First-principles data

gas-phase dissociation PhOMe → OPh + CH3, parent molecule: anisole | B2GP-PLYP-D3(BJ)//ωB97X-D3(BJ) (remark: not checked against measurements; spin-contaminated) | bond strength (BDE, 0 K) 2.82 eV
the gas-phase dissociation InCl2(NSi2H6) → InCl(NSi2H6) + Cl | CCSD(T)//ωB97X-D3(BJ) (remark: not checked against measurements) | bond strength (BDE, 0 K) 3.79 eV
gas-phase bond fission of SiF(OH) yielding Si(OH) + F | ωB97M-V//ωB97X-D3(BJ) (remark: not checked against measurements) | bond strength (BDE, 0 K) 6.59 eV
gas-phase dissociation Ru(EtCp) → Ru + EtCp | ωB97M-V//ωB97X-D3(BJ) (remark: not checked against measurements; an atom's spin-orbit lowering may be too small) | bond strength (BDE, 0 K) 3.28 eV
gas-phase bond fission of InF$_2$(NH$_2$) yielding InF(NH$_2$) + F | B2GP-PLYP-D3(BJ)//ωB97X-D3(BJ) (remark: not checked against measurements) | bond strength (BDE, 0 K) 4.57 eV
gas-phase dissociation MgCp(NCO) → Mg(NCO) + Cp | r2SCAN-D4//ωB97X-D3(BJ) (remark: not checked against measurements) | bond strength (BDE, 0 K) 3.45 eV
reaction IrCl2Br2(g) → IrCl2Br(g) + Br(g) | r2SCAN-D4//ωB97X-D3(BJ) (remark: not checked against measurements; a ground state's spin is unsure) | bond strength (BDE, 0 K) 1.95 eV
gas-phase bond fission of LaBr$_2$ yielding LaBr + Br | r2SCAN-D4//ωB97X-D3(BJ) (remark: not checked against measurements; a ground state's spin is unsure) | bond strength (BDE, 0 K) 4.59 eV